Calculated properties

When Al(N(CH3)2)2(acac) adsorbed on Al-terminated Ni2Al3(10-11) (acac: acetylacetonate) is calculated with rev-vdW-DF2, the shortest bond from adsorbate Al to surface Al is 3.12 Å, the closest O(ads)–Al(surf) contact is 1.91 Å, the closest C(ads)–Al(surf) contact is 2.16 Å, the closest N(ads)–Al(surf) contact is 2.06 Å, the longest C–C bond in the adsorbed species is 1.52 Å and the longest aluminum-oxygen bond length in the adsorbate is 1.86 Å.

When AlH(CH₃)₂* on Al₃Ta(110) (Al-terminated) with 8.6 Cl per nm² pre-adsorbed (1.4 nm² cell) is calculated with rev-vdW-DF2 (remark: the surface itself rearranges; the layer rearranges into a lower form than its reference; the layer has a lower arrangement that the search missed; may include a further rebuilding of the surface), the shortest bond from adsorbate Al to surface Al is 2.91 Å, the closest Al(ads)–Ta(surf) contact is 3.05 Å, the closest H(ads)–Ta(surf) contact is 1.87 Å, the longest aluminum-carbon bond length in the adsorbate is 2.00 Å and the intra-adsorbate Al–H bond length is 1.92 Å.

When AlHI₂ adsorbed on Al-terminated D023-ZrAl₃(110) is calculated with rev-vdW-DF2, the shortest bond from adsorbate Al to surface Al is 2.65 Å, the closest Al(ads)–Zr(surf) contact is 2.79 Å, the closest H(ads)–Al(surf) contact is 1.75 Å, the closest I(ads)–Al(surf) contact is 2.88 Å, the intra-adsorbate Al–H bond length is 1.80 Å and the longest aluminum-iodine bond length in the adsorbate is 2.71 Å.

When Al(N(CH3)2)(EtCp) adsorbed on Al-terminated NiAl(100) is calculated with rev-vdW-DF2 (remark: an adsorbate's ring lies on the surface, and has nearly left its metal), the shortest bond from adsorbate Al to surface Al is 2.54 Å, the closest C(ads)–Al(surf) contact is 2.02 Å, the closest N(ads)–Al(surf) contact is 2.02 Å, the longest C–C bond in the adsorbed species is 1.57 Å, the intra-adsorbate Al–C bond length is 1.97 Å and the intra-adsorbate Al–N bond length is 1.97 Å.